First-principles data

According to r2SCAN, with HSE06's ε∞, Nd3FeO6 [Cmc21] has a static dielectric constant ε_0 of 14.